SrVH2O in I4/mcm
functional: DFT (r2SCAN)
hole effective mass in the ab plane: 13 m₀
effective mass of holes in the c direction: 3.9 m₀

SrMgPd$_2$Ga in I-4m2
functional: DFT (r2SCAN)
interband ε$_2$ at 0.5 eV: 48
interband ε$_2$ at 0.75 eV: 41
interband ε$_2$ at 1 eV: 33
interband ε$_2$ at 1.25 eV: 31
interband ε$_2$ at 1.5 eV: 22
interband ε$_2$ at 2 eV: 8.6

NiPd$_5$Cu$_2$ in Pbam
functional: DFT (r2SCAN)
3d-projected local density of states at the Fermi level per eV per nickel atom: 0.72
4d-projected local density of states at the Fermi level per eV per palladium atom: 0.65
3d-projected local density of states at the Fermi level per eV per copper atom: 0.18

Sr$_2$HfTcO$_6$ in Fm-3m
functional: r2SCAN shifted to the HSE06 gap
direct contribution to the absorption coefficient at 589 nm: 0.00 per μm
ideal solar cell efficiency η (thickness L = 0.5 μm, direct absorption): 1.8 %